DFT results

Crystal, Case, Method, Remark, Result
gaseous CrF⁻, "quintet, anion of: chromium monofluoride", ωB97M-V//ωB97X-D3(BJ), -, spin-state splitting E_el(septet) − E_el(quintet) 0.37 eV
dissociation of adsorbed SiCl4 into adsorbed SiCl3 and Cl on Si/Ti-terminated C54 TiSi2(131) (a < b < c setting), -, r2SCAN+rVV10//rev-vdW-DF2, the same calculation in rev-vdW-DF2 missed its lab check, activation barrier relative to the adsorbed reactant 0.28 eV; energy of the activated complex relative to the reactant in the gas phase -0.54 eV
"loss of one H atom from adsorbed RuHF4 to the Ru(0001) surface, leaving RuF4* and H*", -, harmonic transition-state theory on rev-vdW-DF2, this method missed its lab check on barriers; further bonds break past the saddle, log10 of the forward rate constant in s⁻¹ at 200 °C 12.2; log10 of the forward rate constant in s⁻¹ at 300 °C 12.4; log10 of the forward rate constant in s⁻¹ at 400 °C 12.6; log10 of the backward rate constant in site⁻¹ s⁻¹ at 300 °C and unit coverages 8.9
an isolated pair of neutral Ar and Cd atoms, "lowest electronic state found, relative to the separate atoms", scalar-relativistic Hartree-Fock, not checked against measurements, interaction energy at a separation of 0.25 Å 9086.3 eV; interaction energy at a separation of 0.3 Å 6076.8 eV; interaction energy at a separation of 0.35 Å 4149.5 eV; interaction energy at a separation of 0.4 Å 2904.9 eV; interaction energy at a separation of 0.5 Å 1564.2 eV; interaction energy at a separation of 0.6 Å 921.8 eV
aqueous [In(H2O)6]³⁺, "octahedral, singlet", ωB97M-V/SMD//B3LYP-D4 with no outer waters, -, "energy of the highest occupied molecular orbital -13.050 eV; LUMO energy level (E_LUMO, potentially a diffuse state) -0.287 eV; continuum solvation free energy ΔG_solv -1974.4 kJ/mol; μ (center-of-mass origin) 6.04 D"
bare (110)-oriented molybdenum surface, "ordered monolayer of the phosphonic acid C6H6F9O3P (R-PO(OH)2 → RPO3H* + ½ H2, R = 1H,1H,2H,2H-perfluorohexyl), 2.38 molecules per nm², 1 per cell", r2SCAN+rVV10 on rev-vdW-DF2 geometries, not checked against measurements, "per-molecule reaction energy ΔE_r (from the uncoated surface and gaseous reactant, ΔE_r < 0 favorable) -3.41 eV; bare-substrate work function 4.76 eV"
amorphous phase of In-Ga-Zn-O with 3:1:2 cation stoichiometry, "36 In atoms, defect-free, quenched sample 2", HSE06 on r2SCAN geometries, "such values missed their lab check, which had only other elements; a learned potential made the glass", mean absolute C_Q(¹¹⁵In) (all sites) 204 MHz; average magnitude of C_Q(¹¹⁵In) for the 17 In atoms bonded to 5 O 234 MHz; average magnitude of C_Q(¹¹⁵In) for the 18 In atoms bonded to 6 O 174 MHz
amorphous phase of InGaZnO4 (270 K/ps quench), "O atom (bonded to 3 In and 1 Zn; 2.94 Å from the defect) at an O vacancy holding one H (charge -1; as H on metal; the missing O was bonded to 2 In and 2 Zn; nearest metals Zn at 1.9 Å, In at 2.0 Å, In at 2.5 Å, Zn at 2.8 Å and In at 3.5 Å)", LAK on r2SCAN geometries, "such values missed their lab check; a learned potential made the glass; metals trap two of the electrons, and in HSE06 such forms are almost never as stable as charge +1; includes a lasting rearrangement of the glass", ¹⁷O QCC (C_Q) -1.17 MHz